wurtzite beryllium oxide in P63mc, B-vacancy pair (B(Be)–v(O)), charge +1, atom: Be with 3 O at 1.61 to 1.63 Å, 1.7 Å from the defect by r²SCAN ΔSCF (remark: such values missed their lab check, which had only other elements) -> Be 1s core-level shift relative to the perfect crystal 0.46 eV
4H-silicon carbide in P63mc, Be-F pair (Be(Si)–F(C)), 4H polytype, charge -1, on the C site with 4 Si at 1.89 Å and the Si site with 4 C at 1.89 to 1.90 Å, atom: Be with 3 C at 1.81 to 1.86 Å and 1 F at 1.93 Å, part of the defect by r²SCAN ΔSCF (remark: such values missed their lab check, which had only other elements) -> Be 1s binding energy minus that of beryllium substituting for silicon in charge state -2 1.32 eV
wurtzite gallium nitride in P63mc, Be-Ge pair (Be(Ga)–Ge(Ga)), charge 0, atom: Be with 4 N at 1.79 to 1.93 Å, part of the defect by PBEsol ΔSCF on r²SCAN geometries (remark: such values missed their lab check, which had only other elements) -> Be 1s binding energy minus that of beryllium substituting for gallium in charge state -1 0.51 eV
zinc-blende aluminum arsenide, Be-Te pair (Be(Al)–Te(As)), charge 0, atom: Be with 3 As at 2.27 Å and 1 Te at 2.54 Å, part of the defect by HSE06 ΔSCF on r²SCAN geometries (remark: such values missed their lab check, which had only other elements; one k-point can split like atoms by about 0.3 eV) -> Be 1s binding energy minus that of beryllium substituting for aluminum in charge state -1 0.58 eV